Simulation summary

Bi<sub>2</sub>Ba<sub>2</sub>S<sub>5</sub> (110) [C2/m], 9.7 Å thick film
functional: MACE-MPA-0 (machine-learned potential)
surface energy γ: 0.35 J m⁻²

MoWTa<sub>2</sub>C<sub>4</sub> (11-20) [P3m1], 5.9 Å thick film
functional: optB88-vdW
remark: doubtful: it includes the strain energy of another functional's geometry
surface energy γ: 3.33 J m⁻²